Calculated properties

At the DFT (r2SCAN) level, an O atom (neighbours Zn at 1.97 Å (which has 4 O), In at 2.16 Å (5 O), In at 2.21 Å (4 O), In at 2.29 Å (6 O); 2.87 Å from the defect) at an O vacancy (charge +1; the missing O was bonded to 3 In and 2 Zn; nearest metals In at 2.4 Å, Zn at 2.4 Å, In at 2.5 Å, Zn at 2.5 Å and In at 2.6 Å) in amorphous InGaZnO_x (In/Ga/Zn molar ratio 4/1/1) (remark: not checked against measurements; a learned potential made the glass; it may ionize in a larger cell; this form is never the stable one in HSE06) shows an A_iso(¹⁷O) of -70.1 MHz, a smallest-magnitude principal value of the ¹⁷O hyperfine tensor of -59.4 MHz, an intermediate-magnitude principal value of the ¹⁷O hyperfine tensor of -59.7 MHz and a principal value of A(¹⁷O) with the largest magnitude of -91.3 MHz.
According to RPBE on rescaled r2SCAN geometries, interstitial P in Ir (space group Fm-3m) (most stable site, P next to 6 Ir, P taken from P2 gas) (remark: not checked against measurements; the small cell strains the interstitial, raising its energy) has a solution energy E_sol excluding zero-point energy of 2.36 eV and a ΔE_sol (with r2SCAN ZPE correction) of 2.43 eV.
At the DD-RSH-CAM level, a substitutional antimony impurity at the tantalum site (Sb_Ta) in B-tantalum pentoxide shows a zero-phonon line for electron capture in charge state +1 of 4.13 eV, an E_rel (e⁻ capture at q = +1) of 1.66 eV, an average phonon energy ⟨ħω⟩ for electron trapping at a defect of charge +1 of 52 meV, a S (Huang–Rhys, lower bound) for e⁻ capture at q = +1 of 31.6, a classical barrier for nonradiative electron capture in the +1 charge state of 0.92 eV and a luminescence band maximum for radiative capture of an electron by the defect with charge +1 of 2.47 eV.
According to r2SCAN ΔSCF, an In atom (neighbours O at 2.04, 2.08, 2.08 and 2.09 Å; nearest metal In at 3.12 Å; 2.55 Å from the defect) at interstitial H (charge +1; as a hydroxyl; nearest metals Zn at 2.4 Å, In at 2.6 Å, Ga at 2.6 Å, In at 2.8 Å and In at 2.9 Å) in a-InGaZnO4 model prepared by cooling at 270 K/ps (remark: not checked against measurements; a learned potential made the glass; without the cell's charged background, about 0.2 eV higher per unit of positive charge) has an In 3d XPS binding energy shift vs. the mean over In atoms in the defect-free film of 0.48 eV.
According to hybrid DFT (HSE06), tetragonal ZrO2 (P42/nmc) with cation sites 6.25% occupied by Si and O sites 3.12% vacant, uncompensated (relaxed lattice parameters and positions (zero stress), one Zr30Si2O62 SQS, no configurational averaging) (remark: not checked against measurements) has a one third of the trace of the optical dielectric tensor of 4.97.
According to LAK on r2SCAN geometries, thallium-doped InAs (F-43m) with a dopant concentration of 5.6×10²⁰ atoms/cm³ (3.12% of the indium replaced) (without spin-orbit coupling, r2SCAN+rVV10 cell size and shape kept as before doping, periodically spaced neutral dopants) (remark: the same calculation in HSE06 missed its lab check) has a calculated change in Eg with doping (host-like valence edge to host-like conduction edge) of -0.067 eV.
According to rev-vdW-DF2, an ordered monolayer of the carboxylic acid C9H18O2 (R-COOH → RCOO* + H*, R = octyl, H* on a surface anion) on bare (001)-oriented monoclinic HfO2 surface (areal density 3.79 nm⁻², 1-molecule supercell) (remark: this kind of calculation missed its lab check; includes a rearrangement of the surface) has a SAM thickness (uncoated surface's top atom to molecules' top atom, H atoms excluded) of 8.4 Å.
At the ωB97M(2)//PBE0-D3(BJ) level, the gas-phase reaction ZnMe2 + HF → ZnMeF + CH4 (remark: not checked against measurements; the barrier from the reactants' complex may be much higher) shows a single-step enthalpy of the transition state relative to separated reactants at 298 K of 39.9 kJ/mol.
According to DFT (r2SCAN), a substitutional oxygen impurity at the arsenic site (O_As) in CuAu-I ordered In0.5Ga0.5As (space group P-4m2) (In and Ga in alternate (001) planes (the real alloy is mostly random), charge +1, Cs symmetry, local vibrational mode: the highest of 2, mainly a stretch of Ga-O) has a wave number within the harmonic approximation of 452 cm^-1, a harmonic mode frequency ω (64-site supercell, Brillouin zone sampled at one point) of 455 cm^-1 and an ω_harm (¹⁶O→¹⁸O at defect O) of 429 cm^-1.
According to PBE0-D3(BJ)//ωB97X-D3(BJ), gaseous Hhfac (name: hexafluoroacetylacetone (enol)) (remark: not checked against measurements) has a vertical electron affinity of 1.19 eV and a vertical electron detachment energy of the anion of 2.14 eV.
At the DD-r2SCAN + one-dimensional multiphonon theory with HSE06 coupling level, interstitial H in C (space group Fd-3m) (net spin 1 μB at charge 0 and 0 μB at charge -1) (remark: other routes probably dominate; such values missed their lab check badly, and real capture can be far faster) shows a σn (direct multiphonon, 300 K, q = 0) of 1.2e-22 cm².
According to a collision-limit estimate on r2SCAN-D4//PBE0-D3(BJ), the gas-phase reaction AuCl(PH3) → AuCl + PH3 (remark: not checked against measurements) has a log10(k∞,max/s⁻¹) at 200 °C of -10.1, a log10(k∞,max/s⁻¹) at 300 °C of -5.3 and a log10(k∞,max/s⁻¹) at 400 °C of -1.9.
At the r2SCAN+rVV10 level, the band of the O-H stretch of OH bonded to Si (3 modes per cell) at the reacting site before the step O-H* + HfCl4 → O-HfCl3* + HCl on OH/H-terminated Si(100)-(2×1) (one of each per dimer, all OH on the same side of the dimer row) (1.2 nm² per periodic cell) (remark: not checked against measurements; this method's intensities are noisy on Si and Ge, and weak ones by twofold or more) shows an out-of-plane IR intensity per cell of 60 km/mol.
At the hybrid DFT (HSE06) level, a complex of a substitutional fluorine impurity at the oxygen site and a substitutional fluorine impurity at the oxygen site (F_O–F_O) in low quartz (silica) (charge -1, spin 1/2, about C1 symmetry, nucleus: Si with 4 O at 1.58 to 1.63 Å, 3.14 Å from the atom with the most spin) (remark: this charge is never the stable one; the isotropic part lacks core polarization) shows an isotropic ²⁹Si hyperfine parameter A_iso of -28.7 MHz and a ²⁹Si anisotropic HFCC A_aniso (A∥ = A_iso + 2A_aniso) of -1.76 MHz.
At the DFT-PBEsol level, wurtzite AlN with Ca on 33.3% of the cation sites and Ta on 16.7% of the cation sites (stress-free, one quasi-random Al24Ca16Ta8N48 cell) shows an ε11^S (static, ⊥ c) of 12.69 and a c-axis static dielectric constant, strain-clamped of 14.38.
At the hybrid DFT (HSE06) level, a complex of a substitutional carbon impurity at the nitrogen site and a hydrogen interstitial defect (C_N–H_i) in β-silicon nitride (charge -1, spin 1/2, on the N site with 3 Si at a mean 1.74 Å, about Cs symmetry, nucleus: C with 1 H at 1.11 Å and 3 Si at 1.82 Å, part of the defect, 3.66 Å from the atom with the most spin) (remark: this charge is never the stable one) shows a ¹³C hyperfine tensor eigenvalue with the smallest absolute value of -0.57 MHz, an intermediate-magnitude principal value of the ¹³C hyperfine tensor of 0.58 MHz, an A(¹³C) principal value (largest in magnitude) of -0.66 MHz and a core-polarization correction to the ¹³C Fermi-contact hyperfine coupling of 0.50 MHz.